First-principles data

rhombohedral MgAl4As4Se (space group R3m) by r²SCAN => reciprocal of the direction-averaged inverse hole effective mass 0.363 mₑ
tetragonal B2NP (space group P-4m2), (001)-plane biaxial strain: +1.6% by LAK => reciprocal of the direction-averaged inverse hole effective mass 0.306 mₑ, strain energy Es 6.758 meV atom⁻¹, mean in-plane stress σ∥ (positive = tensile) 7.712 GPa